r2SCAN+SOC gives a neutral Zn vacancy (site 3 of 3) in Sr4AuZn3 (Pmm2) (32-atom cell) a D(E) averaged from about 0.4 eV below to about 0.4 eV above E_F of 0.751 states/eV per atom.
HISS gives a neutral missing Ge atom (site 2 of 4) in CGe₄Si₁₁ (Cm) (32-atom cell) a D(E) averaged from about 0.4 eV below to about 0.4 eV above E_F of 0.109 states/eV per atom.
AM05 predicts that an Au dopant on a Pt site in AgNb₆Pt (Pm-3) (1 in 4) has a D(E) averaged from about 0.4 eV below to about 0.4 eV above E_F of 1.097 states/eV per atom.
DFT-PBEsol predicts that a Ga dopant on a Co site in cubic Laves phase Co₂Nb (1 in 16) has a D(E) averaged from about 0.4 eV below to about 0.4 eV above E_F of 1.442 states/eV per atom.
DFT-PBEsol gives a neutral Mo vacancy (site 3 of 3) in TiMo7 (R-3m) (32-atom cell) a D(E) averaged from about 0.4 eV below to about 0.4 eV above E_F of 0.685 states/eV per atom.
SG4 predicts that neutral interstitial O in AlCo₂Zr₂ (P4/mbm) (30-atom cell) has a D(E) averaged from about 0.4 eV below to about 0.4 eV above E_F of 0.844 states/eV per atom.
LDA+SOC predicts that a Hg dopant on an Ag site in AgCr₂S₄ (I4₁/amd) (1 in 4) has a D(E) averaged from about 0.4 eV below to about 0.4 eV above E_F of 0.435 states/eV per atom, a total spin moment per cell of 21.02 μ_B, a highest spin magnetic moment among all atomic sites of 2.681 μ_B and a largest absolute orbital contribution to an atom's magnetic moment of 0.026 μ_B.
HSE12s predicts that neutral vanadium on the Au site in AuV₅ (Cmmm) (24-atom cell) has a D(E) averaged from about 0.4 eV below to about 0.4 eV above E_F of 0.772 states/eV per atom.
SOGGA11 predicts that Ag₂Al₁₅Co₃Ni (Cm) has a D(E) averaged from about 0.4 eV below to about 0.4 eV above E_F of 0.465 states/eV per atom, an electron spin polarization in an energy window around E_F of -8.79 % and a highest spin magnetic moment among all atomic sites of 0.457 μ_B.
DFT (r2SCAN) gives a Ge dopant on a C site in CIn₂Ni₆ (P4/mmm) (1 in 4) a D(E) averaged from about 0.4 eV below to about 0.4 eV above E_F of 0.674 states/eV per atom.
HISS gives a neutral In vacancy in Pd5In (R32) (24-atom cell) a D(E) averaged from about 0.4 eV below to about 0.4 eV above E_F of 0.784 states/eV per atom.
DFT (r2SCAN) predicts that neutral Ni on the Ge site in GeNi₃ (P6₃/mmc) (24-atom cell) has a D(E) averaged from about 0.4 eV below to about 0.4 eV above E_F of 1.030 states/eV per atom, an electron spin polarization in an energy window around E_F of -28.79 % and a highest spin magnetic moment among all atomic sites of 0.758 μ_B.
DFT (r2SCAN) gives Ag₃In₅Sn (Cm) a D(E) averaged from about 0.4 eV below to about 0.4 eV above E_F of 0.377 states/eV per atom.
HSEsol gives AuCu₅Ga₆Mn₆ (P-62m) (far pair) a D(E) averaged from about 0.4 eV below to about 0.4 eV above E_F of 0.330 states/eV per atom, an electron spin polarization in an energy window around E_F of -52.46 %, a total spin moment per cell of 45.77 μ_B and a highest spin magnetic moment among all atomic sites of 4.002 μ_B.
DFT (r2SCAN) gives CCrMo (P3m1) a D(E) averaged from about 0.4 eV below to about 0.4 eV above E_F of 0.685 states/eV per atom.
DFT-PBEsol gives a neutral missing W atom in MnN₂W (P6₃/mmc) (32-atom cell) a D(E) averaged from about 0.4 eV below to about 0.4 eV above E_F of 0.496 states/eV per atom, an electron spin polarization in an energy window around E_F of -16.47 % and a highest spin magnetic moment among all atomic sites of 2.147 μ_B.
DFT-PBEsol predicts that Ag₃PdSc₄ (P4/mmm) has a D(E) averaged from about 0.4 eV below to about 0.4 eV above E_F of 0.925 states/eV per atom.
rVV10 gives neutral S on the Mo site in Mo₂S₈SnW (P-6m2) (48-atom cell) a D(E) averaged from about 0.4 eV below to about 0.4 eV above E_F of 0.202 states/eV per atom.
hybrid DFT (HSE06) gives a Sb substitutional in fcc Fe (Fm-3m) (1 in 27) a D(E) averaged from about 0.4 eV below to about 0.4 eV above E_F of 0.506 states/eV per atom, an electron spin polarization in an energy window around E_F of -68.98 %, a total spin moment per cell of 78.9 μ_B and a highest spin magnetic moment among all atomic sites of 3.208 μ_B.
DFT-PBEsol predicts that B substituting for Se (site 1 of 2) in Sc8As3PSe4 (R-3m) (1 in 8) has a D(E) averaged from about 0.4 eV below to about 0.4 eV above E_F of 0.305 states/eV per atom.
hybrid DFT (HSE06) predicts that a neutral missing Au atom (site 1 of 2) in Au₄In₂Pd (Cmmm) (28-atom cell) has a D(E) averaged from about 0.4 eV below to about 0.4 eV above E_F of 0.309 states/eV per atom.
DFT-PBEsol gives BiPd₁₂Zn₃ (P4/mmm) a D(E) averaged from about 0.4 eV below to about 0.4 eV above E_F of 0.776 states/eV per atom.
r2SCAN+rVV10 gives a neutral Al-on-Pt antisite in PtNi3Al4 (I4/mmm) (32-atom cell) a D(E) averaged from about 0.4 eV below to about 0.4 eV above E_F of 0.355 states/eV per atom.
GFN1-xTB (tight binding) predicts that an As dopant on a Se site (site 4 of 4) in Mo₃ReSe₈ (Imm2) (1 in 16) (remark: doubtful: it relaxed to a cell whose proportions differ from the given one's by over 8%) has a D(E) averaged from about 0.4 eV below to about 0.4 eV above E_F of 0.233 states/eV per atom.
BEEF-vdW predicts that Ag₄Al₄Cu (I4/mmm) has a D(E) averaged from about 0.4 eV below to about 0.4 eV above E_F of 0.287 states/eV per atom.
MS0 gives a Co dopant on a Hf site (10-fold site) in Hf₃Te₂ (I4/mmm) (1 in 15) a D(E) averaged from about 0.4 eV below to about 0.4 eV above E_F of 0.485 states/eV per atom, an electron spin polarization in an energy window around E_F of 3.41 %, a total spin moment per cell of 2.102 μ_B and a highest spin magnetic moment among all atomic sites of 1.859 μ_B.
TM predicts that a Bi dopant on a Mg site in hexagonal B₂Mg (6.25% Bi) has a D(E) averaged from about 0.4 eV below to about 0.4 eV above E_F of 0.218 states/eV per atom.
DFT (r2SCAN) predicts that a Ti dopant on a vanadium site (site 2 of 3) in O₃V₂ (R-3) (6.25% Ti) (remark: doubtful: it relaxed to a cell whose proportions differ from the given one's by over 8%) has a D(E) averaged from about 0.4 eV below to about 0.4 eV above E_F of 0.398 states/eV per atom, an electron spin polarization in an energy window around E_F of 81.47 %, a total spin moment per cell of 23 μ_B and a highest spin magnetic moment among all atomic sites of 1.846 μ_B.
r2SCAN+SOC predicts that AuLaYZn (P4mm) has a D(E) averaged from about 0.4 eV below to about 0.4 eV above E_F of 0.786 states/eV per atom.
BEEF-vdW gives MnTi₂V₂ (Fmmm) a D(E) averaged from about 0.4 eV below to about 0.4 eV above E_F of 1.314 states/eV per atom.
DFT (r2SCAN) gives AlIr₂SrTa (I-4m2) a D(E) averaged from about 0.4 eV below to about 0.4 eV above E_F of 0.688 states/eV per atom.
DFT-PBEsol gives Sr substituting for Ti (12-fold site) in Ti5Se4 (I4/m) (1 in 15) a D(E) averaged from about 0.4 eV below to about 0.4 eV above E_F of 0.834 states/eV per atom.